Crystal & Symmetry & System & Functional & Remark & Isotropic ¹⁷O hyperfine constant A_iso [MHz] & ¹⁷O anisotropic HFCC A_aniso (A∥ = A_iso + 2A_aniso) [MHz] \\
\hline
alpha-alumina & - & Ge_Al–N_O pair, charge -1, spin 1/2, about C1 symmetry, nucleus: O with 3 Al at 1.82 to 1.98 Å and 1 Ge at 1.98 Å, 1.98 Å from the atom with the most spin, mean of 2 alike & r2SCAN on HSE06 geometries & this charge is never the stable one; in a test radical the isotropic part was over 25% off the all-electron value & -134 & -16.4 \\
monoclinic HfO2 & P21/c & Sc on Hf's site next to interstitial Cu, charge +1, spin 1/2, about C1 symmetry, nucleus: O with 1 Cu at 1.91 Å, 2 Hf at 2.11 to 2.18 Å and 1 Sc at 2.21 Å, 1.91 Å from the atom with the most spin & r2SCAN on HSE06 geometries & in a test radical the isotropic part was over 25% off the all-electron value & -45.1 & -17.8 \\